Crystal & Case & Method & Remark & Electron binding energy of occupied level 1, numbered downward from the highest with degenerate levels taken together [eV] & Electron binding energy of occupied level 2, numbered downward from the highest with degenerate levels taken together [eV] & Electron binding energy of occupied level 3, numbered downward from the highest with degenerate levels taken together [eV] & Electron binding energy of occupied level 4, numbered downward from the highest with degenerate levels taken together [eV] & Electron binding energy of occupied level 5, numbered downward from the highest with degenerate levels taken together [eV] & Electron binding energy of occupied level 6, numbered downward from the highest with degenerate levels taken together [eV] \\
\hline
gaseous Ru(C4H6)(CO)3 & name: (butadiene)tricarbonylruthenium & G0W0@ωB97X-D3(BJ)//ωB97X-D3(BJ) & not checked against measurements & 8.3 & 9.2 & 9.4 & 10.1 & 11.8 & 13.3 \\
gaseous MnO3 & name: manganese trioxide & G0W0@ωB97X-D3(BJ)//ωB97X-D3(BJ) & not checked against measurements & 12.2 & 12.2 & 12.5 & 12.9 & 13.3 & 13.6 \\